{"compound": "Ca3SnSe4", "system": "(110) surface slab, approx. thickness: 12 Å, orientation: {100} (parent cubic basis), substitution: Mg for outermost Ca", "method": "r²SCAN", "electron affinity [eV]": 3.35}
{"compound": "GaB2P2Sb (11-20) surface", "space_group": "P3m1", "system": "3.6 Å slab", "method": "r²SCAN", "electron affinity [eV]": 3.98}
{"compound": "CuB2C8N8 (copper(II) tetracyanidoborate)", "system": "neutral carbon-site vacancy (VC) (site 1 of 3) in a sheet, 19-atom host supercell", "method": "HISS", "remark": "doubtful", "electron affinity [eV]": 4.47}
{"compound": "Mg2Cd3S2Se3", "space_group": "Cm", "system": "(010) surface, 6.3 Å film", "method": "r²SCAN", "electron affinity [eV]": 3.61}
{"compound": "Sr2PtH6", "space_group": "Cmce", "system": "(110) surface, 5.1 Å film", "method": "PBEsol", "electron affinity [eV]": 1.98}
{"compound": "Al3PAs2 (100) surface", "space_group": "I-4m2", "system": "7.9 Å slab", "method": "PBEsol", "electron affinity [eV]": 4.40}
{"compound": "HfAuN (10-11) surface", "space_group": "R-3m", "system": "12.1 Å slab", "method": "HISS", "remark": "doubtful: the cells may differ in a second way, such as a distortion that only some of them made, so their differences needn't come from the stated change", "electron affinity [eV]": 4.25}
{"compound": "CoPS (cobalt phosphosulphide)", "space_group": "Pca2_1", "system": "(100) face, 10.7 Å slab", "method": "HSE06", "electron affinity [eV]": 4.62}
{"compound": "Ge3SSeTe (010) surface", "space_group": "Cm", "system": "5.9 Å slab", "method": "LDA", "electron affinity [eV]": 4.33}
{"compound": "Ag2S (disilver sulfide)", "space_group": "P2_12_12_1", "system": "(100) face, 8.8 Å slab", "method": "rMS-RPBEl", "electron affinity [eV]": 3.78, "experiment": "Ag2S (P21/c): electron affinity 3.66 eV"}
{"compound": "TlOCl (thallium(III) oxychloride)", "space_group": "Pmmn", "system": "isolated sheet, number of layers: 2", "method": "r2SCAN+rVV10", "electron affinity [eV]": 6.55}
{"compound": "Cd2HgSSe2 (100) surface", "space_group": "Cmc2_1", "system": "12.8 Å slab", "method": "PBEsol", "electron affinity [eV]": 4.62}